DFT results

Calculations on CuF (F-43m) with optB88-vdW yield an E_form of -0.93 eV atom⁻¹.

Calculations on layered LiVO2 (R-3m) with BLYP yield an E_form of -2.38 eV atom⁻¹.

With rev-vdW-DF2, we obtain for NaAl11O17 (P6_3/mmc) an E_form of -3.13 eV atom⁻¹.

In experiments on Zn3P2 (P42/nmc), the formation enthalpy is -38 kcal/mol (298 K). With MACE-MPA-0 (a learned potential that was trained on PBE), at its own relaxed structure and not DFT's, we obtain for alpha-Zn3P2 (P42/nmc) an E_form of -0.20 eV atom⁻¹.

Calculations on olivine-type LiNiPO4 with HSE06+D3 (remark: D3 may have made this false) yield an E_form of -2.26 eV atom⁻¹.

With PET-OMat (a learned potential that was trained on PBE), at its own relaxed structure and not DFT's, we obtain for Heusler Ni2TaAl an E_form of -0.47 eV atom⁻¹.

With r2SCAN+rVV10, corrected for spin-orbit coupling, we obtain for NbFeSb half-Heusler an E_form of -0.27 eV atom⁻¹.

In the lab, Li2WO4 (R-3) shows a formation enthalpy of -1603.7 kJ/mol (hexagonal, 298 K). Calculations on Li2WO4-I with PBE+D3 yield an E_form of -2.29 eV atom⁻¹.

Experimentally, SmAlO3 (Pnma) has a formation enthalpy of -1790 kJ/mol (perovskite, 298 K). Calculations on SmAlO3 (Pnma) with RPBE yield an E_form of -3.04 eV atom⁻¹.

With RPA, we obtain for HfPtSn (F-43m) (structure from r2SCAN relaxation) (remark: from white Sn) an E_form of -1.06 eV atom⁻¹.

When CuS (P63/mmc) is measured, the formation enthalpy is -53.1 kJ/mol (covellite, 298.15 K). Calculations on covellite CuS (P6_3/mmc) with r2SCAN meta-GGA yield an E_form of -0.29 eV atom⁻¹.

Calculations on Ba2In2Se5 (Pbca) with rev-vdW-DF2 yield an E_form of -1.29 eV atom⁻¹.

Experimentally, ZrSi (Pnma) has a formation enthalpy of -35 kcal/mol, or -0.759 eV/atom (B27 orthorhombic). Calculations on FeB-type ZrSi with BEEF-vdW yield an E_form of -0.93 eV atom⁻¹.

In the lab, CrCl2 (Pnnm) shows a formation enthalpy of -395 kJ/mol, or -1.36 eV/atom (orthorhombic). With MS2, we obtain for CrCl2 (Pnnm) an E_form of -1.17 eV atom⁻¹.

Calculations on EuZnGeS4 (Fddd) with revPBE yield an E_form of -0.91 eV atom⁻¹.

With BLYP, we obtain for Ti2GeC MAX phase an E_form of -0.73 eV atom⁻¹.

Calculations on Cs2HfF6 (P-3m1) with r2SCAN, corrected for spin-orbit coupling yield an E_form of -3.72 eV atom⁻¹.

Calculations on tetragonal FeTe with PBE0 yield an E_form of -0.36 eV atom⁻¹.

Experimentally, PbWO4 (I41/a) has a formation enthalpy of -268.1 kcal/mol (stolzite). Calculations on stolzite (PbWO4) with DFT-LDA yield an E_form of -2.16 eV atom⁻¹.

In the lab, CoI2 (P-3m1) shows a formation enthalpy of -88.7 kJ/mol (298 K). Calculations on α-CoI2 (P-3m1) with BEEF-vdW yield an E_form of -0.04 eV atom⁻¹.

Calculations on PbVO3Cl (Pnma) with vdW-DF3-opt2 yield an E_form of -2.06 eV atom⁻¹.

With r2SCAN+D4, we obtain for K3Mo10O30 (C2/m) an E_form of -2.18 eV atom⁻¹.

When WOF4 (C2/m) is measured, the formation enthalpy is -1407 kJ/mol (298 K). With r2SCAN+rVV10, we obtain for WOF4 (P-1) an E_form of -2.79 eV atom⁻¹.

With r2SCAN+D3, we obtain for Ce6Si4S17 (P-1) an E_form of -1.73 eV atom⁻¹.